Calculated properties

Al3P2Sb (space group I-4m2), cell parameters taken from Ga3P2Sb | GGA-PBEsol | average nearest-neighbor distance: 2.421 angstrom | ⟨d⟩ from the Al site to its 4 NNs: 2.455 angstrom
GeSSe (space group P3m1), under uniaxial strain of -1.5% in the [0001] direction, other dimensions fixed | r2SCAN+D3(BJ) | average nearest-neighbor distance: 2.464 angstrom | min. Se–1NN distance: 2.516 angstrom | distance from selenium to the furthest atom in its first coordination sphere: 2.516 angstrom
InAl2P2As (space group I-4m2), +3% biaxial strain in the (001) plane, other dimensions held | GGA-PBEsol | average nearest-neighbor distance: 2.473 angstrom | min. P–1NN distance: 2.438 angstrom | distance from phosphorus to the furthest atom in its first coordination sphere: 2.576 angstrom
B2 GaCo, cell parameters taken from CoAl | GGA-PBEsol | average nearest-neighbor distance: 2.444 angstrom | ⟨d⟩ from the Ga site to its 8 NNs: 2.444 angstrom
ordered CdS0.5Se0.5 (space group P-4m2), -2.4% biaxial strain parallel to (001), zero out-of-plane strain | GGA-PBEsol | average nearest-neighbor distance: 2.519 angstrom | min. Cd–1NN distance: 2.498 angstrom | distance from cadmium to the furthest atom in its first coordination sphere: 2.583 angstrom
cubic perovskite lithium barium fluoride, under uniaxial strain of +3% in the [001] direction, other dimensions fixed | GGA-PBEsol | average nearest-neighbor distance: 2.153 angstrom | min. F–1NN distance: 1.977 angstrom | distance from fluorine to the furthest atom in its first coordination sphere: 2.037 angstrom
RuWTiC (space group P-6m2), cell parameters taken from HfWRuC | r²SCAN | average nearest-neighbor distance: 2.316 angstrom | ⟨d⟩ from the Ti site to its 3 NNs: 2.166 angstrom
rutile-type ruthenium dioxide, +3% biaxial strain parallel to (001), zero out-of-plane strain | GGA-PBEsol | average nearest-neighbor distance: 1.986 angstrom | min. Ru–1NN distance: 1.986 angstrom | distance from ruthenium to the furthest atom in its first coordination sphere: 1.999 angstrom
HgCdS2 (space group R3m), on the lattice of HgZnS2 | GGA-PBEsol | average nearest-neighbor distance: 2.427 angstrom | ⟨d⟩ from the Cd site to its 4 NNs: 2.425 angstrom
zincblende cadmium telluride, under uniaxial strain of -3% in the [111] direction, other dimensions fixed | GGA-PBEsol | average nearest-neighbor distance: 2.777 angstrom | min. Te–1NN distance: 2.777 angstrom | distance from tellurium to the furthest atom in its first coordination sphere: 2.787 angstrom
PtSb (space group P63/mmc), on the lattice of NiSb | GGA-PBEsol | average nearest-neighbor distance: 2.564 angstrom | ⟨d⟩ from the Pt site to its 8 NNs: 2.578 angstrom
B4 magnesium oxide, cell parameters taken from ZnO | GGA-PBEsol | average nearest-neighbor distance: 1.966 angstrom | ⟨d⟩ from the Mg site to its 4 NNs: 1.971 angstrom
TiTa2Al (space group P4/mmm), on the lattice of TiW2Al | GGA-PBEsol | average nearest-neighbor distance: 2.728 angstrom | ⟨d⟩ from the Ta site to its 14 NNs: 2.908 angstrom
ordered Sc0.5Al0.5N (space group R-3m), +3.38% [0001]/[11-20] shear strain | GGA-PBEsol | average nearest-neighbor distance: 2.078 angstrom | min. Sc–1NN distance: 2.165 angstrom | distance from scandium to the furthest atom in its first coordination sphere: 2.213 angstrom
2H-silicon carbide (space group P6_3mc), +1.6% biaxial strain parallel to (0001), zero out-of-plane strain | GGA-PBEsol | average nearest-neighbor distance: 1.906 angstrom | min. C–1NN distance: 1.906 angstrom | distance from carbon to the furthest atom in its first coordination sphere: 1.908 angstrom
GaBPSb (space group P3m1), under uniaxial strain of -4.5% in the [0001] direction, other dimensions fixed | GGA-PBEsol | average nearest-neighbor distance: 2.115 angstrom | min. B–1NN distance: 1.943 angstrom | distance from boron to the furthest atom in its first coordination sphere: 1.943 angstrom